Computed values

r2SCAN meta-GGA predicts that a (114) slab of triclinic Nd4PdO7 (P-1) (outermost layer O, subsurface Nd4PdO5, from the bulk band edges) (remark: 4f levels left out) has an electron affinity of 3.04 eV. HSE06 hybrid DFT gives a (110) slab of orthorhombic LaY2TaO7 (Cmcm) (outermost layer half a plane of O, subsurface 3 O, from the bulk band edges) an electron affinity of 2.60 eV. r²SCAN+rVV10 gives the (111) surface of Y2MnSe4 (Fd-3m) (ending in half a plane of Y over Mn, from the bulk band edges) an electron affinity of 3.51 eV. HSE06 hybrid DFT predicts that the (010) surface of Cd3Se2S (Cc) (ending in Cd2SeS over Cd2SeS, from the bulk band edges) has an electron affinity of 4.71 eV. HSE06 hybrid DFT predicts that a (01-12) slab of rhombohedral ZnPdF6 (R-3) (outermost layer F, subsurface 2 F, from the bulk band edges) has an electron affinity of 7.17 eV. HSE06 hybrid DFT gives a (10-14) slab of rhombohedral GeAs2Se4 (R-3m) (outermost layer half a plane of Ge, subsurface Se, from the bulk band edges) an electron affinity of 4.26 eV. r²SCAN+rVV10 predicts that the (110) surface of CdBeTe2 (Pmc21) (ending in CdBeTe over Te, from the bulk band edges) has an electron affinity of 3.35 eV. HSE06 hybrid DFT gives a (100) slab of tetragonal CuIn2PS2 (I-4m2) (outermost layer CuIn2PS2, subsurface CuIn2PS2, from the bulk band edges) an electron affinity of 4.54 eV. r2SCAN meta-GGA gives a (100) slab of orthorhombic LiSrBS3 (Pnma) (outermost layer half a plane of Li, subsurface S, from the bulk band edges) an electron affinity of 2.68 eV. HSE06 hybrid DFT predicts that a (11-20) slab of trigonal SbB2O4F (P3_2) (outermost layer F (out of OF), subsurface B (out of SbB2), O, Sb, half a plane of O and O, from the bulk band edges) has an electron affinity of 2.35 eV. r2SCAN meta-GGA gives the (10-10) surface of Sr4Zn3F14 (P-62m) (ending in Zn over 2 F, from the bulk band edges) an electron affinity of 1.82 eV. HSE06 hybrid DFT gives a (11-1) slab of monoclinic In3GaN4 (Cm) (outermost layer InGaN2, subsurface In2N2, from the bulk band edges) an electron affinity of 5.12 eV. r²SCAN+rVV10 predicts that a (100) slab of orthorhombic K2AuBi (Cmcm) (outermost layer K, subsurface AuBi, from the bulk band edges) has an electron affinity of 0.82 eV. HSE06 hybrid DFT predicts that a (10-10) slab of trigonal LaInWO6 (P-31c) (outermost layer In (out of InW), subsurface 2 O, 2 O, W (out of InW) and 2 O, from the bulk band edges) has an electron affinity of 2.54 eV. HSE06 hybrid DFT predicts that a (10-14) slab of rhombohedral NaGdSe2 (R-3m) (outermost layer NaGdSe2, subsurface NaGdSe2, from the bulk band edges) has an electron affinity of 2.91 eV. r2SCAN meta-GGA gives a (001) slab of tetragonal Ba2Ag2NiO2Se2 (I4/mmm) (outermost layer half a plane of Se, subsurface Ba, from the bulk band edges) an electron affinity of 4.32 eV. HSE06 hybrid DFT predicts that a (331) slab of vacancy-ordered double perovskite Cs2PtCl6 (outermost layer 2 Cl, subsurface CsCl, from the bulk band edges) has an electron affinity of 4.64 eV. r2SCAN meta-GGA gives a (10-2) slab of triclinic Ag2F5 (P-1) (outermost layer F, subsurface F and F, from the bulk band edges) an electron affinity of 7.94 eV. r²SCAN+rVV10 gives a (101) slab of orthorhombic CrSbSe3 (Pnma) (outermost layer Sb, subsurface half a plane of Se and Se, from the bulk band edges) an electron affinity of 3.38 eV. HSE06 hybrid DFT gives a (311) slab of half-Heusler TaCoSn (outermost layer half a plane of Sn, subsurface Ta, from the bulk band edges) an electron affinity of 3.67 eV. r²SCAN+rVV10 predicts that a (100) slab of cubic Tl3NbSe4 (I-43m) (outermost layer 2 Se, subsurface Tl3Nb, from the bulk band edges) has an electron affinity of 4.09 eV. HSE06 hybrid DFT predicts that a (011) slab of orthorhombic C2H7N4NaO2 (Pnma) (outermost layer H, subsurface H3N, from the bulk band edges) has an electron affinity of 0.54 eV. HSE06 hybrid DFT gives a (001) slab of monoclinic CaNb2O6 (C2/m) (outermost layer O, subsurface Nb, O and O, from the bulk band edges) an electron affinity of 2.25 eV. HSE06 hybrid DFT gives a (10-14) slab of rhombohedral ZrNb3(PO4)6 (R3) (outermost layer 2 O, subsurface 2 P, from the bulk band edges) an electron affinity of 5.30 eV. r2SCAN meta-GGA predicts that a (011) slab of orthorhombic BaSbF5 (Pbcm) (outermost layer F, subsurface F, F, F and SbF, from the bulk band edges) has an electron affinity of 1.62 eV. r²SCAN+rVV10 gives the (100) surface of C14H14CuN4O8 (P-1) (ending in H (out of OH) over half a plane of H, half a plane of C, C, half a plane of H, half a plane of H, N, N, half a plane of C, C, C, half a plane of H, H, O (out of OH) and CO, from the bulk band edges) an electron affinity of 1.85 eV. HSE06 hybrid DFT predicts that the (10-14) surface of CdS (R3m) (ending in Cd over Cd and S, from the bulk band edges) has an electron affinity of 3.86 eV. Measurements on CdS (P63mc) find an electron affinity of 4.5 eV (n-type). HSE06 hybrid DFT gives a (105) slab of orthorhombic ZnNi4O5 (Immm) (outermost layer ZnNi4O5, subsurface ZnNi4O5, from the bulk band edges) an electron affinity of 1.76 eV. r²SCAN+rVV10 predicts that a (110) slab of tetragonal Ga2Se3 (I4_1md) (outermost layer half a plane of Ga2Se2, subsurface Se, from the bulk band edges) has an electron affinity of 3.50 eV. r2SCAN meta-GGA predicts that a (001) slab of orthorhombic ScNbCo2Bi2 (Pmn2_1) (outermost layer half a plane of Co, subsurface ScBi, from the bulk band edges) has an electron affinity of 3.10 eV. HSE06 hybrid DFT gives a (001) slab of monoclinic ZnAs2 (outermost layer 2 As, subsurface ZnAs, from the bulk band edges) an electron affinity of 4.33 eV. r2SCAN meta-GGA gives a (13-1) slab of monoclinic Ag2Cr2GeS6 (C2/m) (outermost layer 3 S, subsurface Ag2Cr2Ge, from the bulk band edges) an electron affinity of 4.49 eV.